Computed values

harmonic transition-state theory on rev-vdW-DF2 run on the reaction Mo(CO)6* + O* → Mo(CO)5* + CO2* on Mo(110) precovered with 4.6 O per nm², 1.75 nm² cell (remark: this method missed its lab check on clean surfaces' barriers; the barrier may be too high, as the path starts above the reactants' lowest state; may be too fast, as any rise to the separated fragments isn't counted) finished: log10 of the forward reaction rate per site in s⁻¹ at unit coverages and 200 °C = -7.5, log10 of the forward reaction rate per site in s⁻¹ at unit coverages and 300 °C = -4.0, log10 of the forward reaction rate per site in s⁻¹ at unit coverages and 400 °C = -1.5
harmonic transition-state theory on rev-vdW-DF2 run on reaction Ru(Me-amd)2(CO)2* + O* → Ru(Me-amd)(CO)2* + CH3NC(CH3)(O)NCH3* on Ru(10-11), Me-amd: N,N'-dimethylacetamidinate (remark: this method missed its lab check on barriers; the saddle is only one stage's, and another may be higher; DFT didn't follow the whole path) finished: log10 of the forward reaction rate per site in s⁻¹ at unit coverages and 200 °C = -7.3, log10 of the forward reaction rate per site in s⁻¹ at unit coverages and 300 °C = -3.9, log10 of the forward reaction rate per site in s⁻¹ at unit coverages and 400 °C = -1.5, base-10 logarithm of the per-site reverse rate constant in s⁻¹ at 300 °C and unit coverages = -3.5
harmonic transition-state theory on optB88-vdW//rev-vdW-DF2 run on reaction cyclo[CH(SiH)CHCHCHCH]* → (Cp)* + SiH* on Ni/Si-terminated NiSi(010) (axes b < a < c) (remark: the same calculation in rev-vdW-DF2 missed its lab check on barriers) finished: log10 k_fwd (s⁻¹) at 200 °C = 6.8, log10 k_fwd (s⁻¹) at 300 °C = 8.0, log10 k_fwd (s⁻¹) at 400 °C = 8.9, base-10 logarithm of the per-site reverse rate constant in s⁻¹ at 300 °C and unit coverages = 6.1
harmonic transition-state theory on r2SCAN+rVV10//rev-vdW-DF2 run on formation of cyclo[CCHCHCHCH]* and H* from a chemisorbed Cp ligand on Rh(211) (remark: the same calculation in rev-vdW-DF2 missed its lab check on barriers; the slab's lower magnetic state isn't used) finished: log10 k_fwd (s⁻¹) at 200 °C = 8.1, log10 k_fwd (s⁻¹) at 300 °C = 9.1, log10 k_fwd (s⁻¹) at 400 °C = 9.7, base-10 logarithm of the per-site reverse rate constant in s⁻¹ at 300 °C and unit coverages = 6.8
harmonic transition-state theory on optB88-vdW//rev-vdW-DF2 run on CH₃NHCH(a) → CH₃NHC(a) + H(a) on the W(110) facet (remark: the same calculation in rev-vdW-DF2 missed its lab check on barriers) finished: log10 k_fwd (s⁻¹) at 200 °C = 10.8, log10 k_fwd (s⁻¹) at 300 °C = 11.2, log10 k_fwd (s⁻¹) at 400 °C = 11.5, base-10 logarithm of the per-site reverse rate constant in s⁻¹ at 300 °C and unit coverages = 5.3
harmonic transition-state theory on RPBE//rev-vdW-DF2 run on the reaction AlH3F* → AlH2F* + H* on Al-terminated Al3Ti(110) finished: log10 k_fwd (s⁻¹) at 200 °C = 13.0, log10 k_fwd (s⁻¹) at 300 °C = 13.0, log10 k_fwd (s⁻¹) at 400 °C = 13.0, base-10 logarithm of the per-site reverse rate constant in s⁻¹ at 300 °C and unit coverages = 11.9
harmonic transition-state theory on rev-vdW-DF2 run on CH₃C(a) → CH₂C(a) + H(a) on the Co(0001) facet (remark: this method missed its lab check on barriers) finished: log10 k_fwd (s⁻¹) at 200 °C = 6.1, log10 k_fwd (s⁻¹) at 300 °C = 7.2, log10 k_fwd (s⁻¹) at 400 °C = 7.9, base-10 logarithm of the per-site reverse rate constant in s⁻¹ at 300 °C and unit coverages = 8.4
harmonic transition-state theory on optB88-vdW//rev-vdW-DF2 run on H transfer from adsorbed CH₂ to the Mo/Si-terminated tetragonal MoSi₂(110) surface to give CH* and H* (remark: the same calculation in rev-vdW-DF2 missed its lab check on barriers) finished: log10 k_fwd (s⁻¹) at 200 °C = 11.9, log10 k_fwd (s⁻¹) at 300 °C = 12.2, log10 k_fwd (s⁻¹) at 400 °C = 12.3, base-10 logarithm of the per-site reverse rate constant in s⁻¹ at 300 °C and unit coverages = 6.2
harmonic transition-state theory on r2SCAN+rVV10//rev-vdW-DF2 run on reaction Ir(cod)(Cp)* → Ir(cod)* + (Cp)* on Ir(111), cod: 1,5-cyclooctadiene (remark: the same calculation in rev-vdW-DF2 missed its lab check on barriers; the saddle is mainly another motion than the bond's breaking) finished: log10 k_fwd (s⁻¹) at 200 °C = 2.3, log10 k_fwd (s⁻¹) at 300 °C = 4.4, log10 k_fwd (s⁻¹) at 400 °C = 5.8, base-10 logarithm of the per-site reverse rate constant in s⁻¹ at 300 °C and unit coverages = -22.7, log10 of the fraction of gas-phase collisions with the surface that lead to reaction at 300 °C = -0.2
harmonic transition-state theory on rev-vdW-DF2 run on the reaction Mo(NH2)(HI)I* → Mo(NH2)I* + HI* on Mo/N-terminated β-Mo2N(001) (remark: this method missed its lab check on barriers) finished: log10 k_fwd (s⁻¹) at 200 °C = 9.4, log10 k_fwd (s⁻¹) at 300 °C = 10.0, log10 k_fwd (s⁻¹) at 400 °C = 10.4
harmonic transition-state theory on optB88-vdW//rev-vdW-DF2 run on dissociation of adsorbed SiI₃N(CH₃)₂ into adsorbed SiI₂N(CH₃)₂ and adsorbed I on the Si-terminated (021) surface of C49-TiSi₂ (indexed with a < c < b) (remark: the same calculation in rev-vdW-DF2 missed its lab check on barriers) finished: log10 k_fwd (s⁻¹) at 200 °C = 10.6, log10 k_fwd (s⁻¹) at 300 °C = 11.1, log10 k_fwd (s⁻¹) at 400 °C = 11.5, base-10 logarithm of the per-site reverse rate constant in s⁻¹ at 300 °C and unit coverages = -1.0, log10 of the fraction of gas-phase collisions with the surface that lead to reaction at 300 °C = -0.1
harmonic transition-state theory on rev-vdW-DF2 run on reaction Ni(Cp)* → Ni* + (Cp)* on Ni(111) (remark: this method missed its lab check on barriers) finished: log10 k_fwd (s⁻¹) at 200 °C = 8.2, log10 k_fwd (s⁻¹) at 300 °C = 8.8, log10 k_fwd (s⁻¹) at 400 °C = 9.2, base-10 logarithm of the per-site reverse rate constant in s⁻¹ at 300 °C and unit coverages = 10.0
harmonic transition-state theory on r2SCAN+rVV10//rev-vdW-DF2 run on CH₂CHCHC* → CHCHCHC* + H* on Al/Ir-terminated IrAl(110) (remark: the same calculation in rev-vdW-DF2 missed its lab check on barriers) finished: log10 k_fwd (s⁻¹) at 200 °C = 6.4, log10 k_fwd (s⁻¹) at 300 °C = 7.6, log10 k_fwd (s⁻¹) at 400 °C = 8.5, base-10 logarithm of the per-site reverse rate constant in s⁻¹ at 300 °C and unit coverages = 5.7
harmonic transition-state theory on r2SCAN+rVV10//rev-vdW-DF2 run on the reaction AlCl2F* → AlCl2* + F* on Al/Rh-terminated RhAl(110) (remark: the same calculation in rev-vdW-DF2 missed its lab check on barriers) finished: log10 k_fwd (s⁻¹) at 200 °C = 4.2, log10 k_fwd (s⁻¹) at 300 °C = 5.8, log10 k_fwd (s⁻¹) at 400 °C = 7.0, base-10 logarithm of the per-site reverse rate constant in s⁻¹ at 300 °C and unit coverages = 10.9, log10 of the fraction of gas-phase collisions with the surface that lead to reaction at 300 °C = 0.0
harmonic transition-state theory on rev-vdW-DF2 run on decomposition of surface-bound SiF₃I to SiF₃* and I* on Ru/Si-terminated CsCl-type RuSi (110) (remark: this method missed its lab check on barriers) finished: log10 k_fwd (s⁻¹) at 200 °C = 9.7, log10 k_fwd (s⁻¹) at 300 °C = 10.1, log10 k_fwd (s⁻¹) at 400 °C = 10.5, base-10 logarithm of the per-site reverse rate constant in s⁻¹ at 300 °C and unit coverages = -3.0, log10 of the fraction of gas-phase collisions with the surface that lead to reaction at 300 °C = -1.9
harmonic transition-state theory on r2SCAN+rVV10//rev-vdW-DF2 run on CH₃C(CH₃)CH₃* → CH₃CCH₃* + CH₃* on N/Ti-terminated TiN(100) (remark: the same calculation in rev-vdW-DF2 missed its lab check on barriers) finished: log10 k_fwd (s⁻¹) at 200 °C = -8.6, log10 k_fwd (s⁻¹) at 300 °C = -4.7, log10 k_fwd (s⁻¹) at 400 °C = -2.0, base-10 logarithm of the per-site reverse rate constant in s⁻¹ at 300 °C and unit coverages = 5.3